* half-Heusler RuTaSb, +3.6% uniaxial deformation along [001], cell otherwise fixed: DD-RSH-CAM calculated minimum direct band gap 2.210 eV
* HfSnPtSe6 [P312]: rVV10 formation energy per atom -0.58 eV/atom
* CuLiNaPS$_4$ [I$\bar{4}$, #82], -1.6% (001) biaxial strain: HISS calculated minimum direct band gap 4.053 eV
* GaPtZrLi [F$\bar{4}$3m, #216]: DD-PBE0 calculated band-gap energy 1.62 eV
* Y4In2O9 [Cm]: PBEsol formation energy per atom -2.90 eV/atom
* GaIrGe [F$\bar{4}$3m, #216]: r2SCAN formation energy per atom -0.30 eV/atom
* Cu$_2$CaSiSe$_4$ [I$\bar{4}$2m, #121]: PBEsol (remark: without LO-TO splitting) maximum zone-center phonon frequency (no LO-TO splitting) 407 cm⁻¹
* BaIrRhO6 [P312], +1% uniaxial strain along [0001], other dimensions held: MN15-L N(E) within ~0.2 eV of E$_F$ 0.340 states/eV per atom
* Li$_2$NaBrI$_2$ [I4/mmm, #139], pressurized to 4 GPa: r²SCAN+D3(BJ) lowest optical phonon frequency at Γ (imaginary shown as negative) 51.29 cm⁻¹, mean clamped-ion dielectric constant 3.751, mean long-wavelength refractive index 1.937, optical anisotropy Δn (n$_e$ − n$_o$) -0.024
* fcc iridium [Fm$\bar{3}$m, #225], uniaxially strained by +0.8% along [110]: MEAM (force field) E(ε) − E(0) 1.599 meV/atom, uniaxial stress (tension positive) 4.471 GPa
* WHfMoO₆ [P1, No. 1]: PBEsol (remark: not the ground state; without LO-TO splitting) maximum zone-center phonon frequency (no LO-TO splitting) 884 cm⁻¹
* InAlAsSb [Pmm2], at 1 GPa: r2SCAN calculated band-gap energy 0.62 eV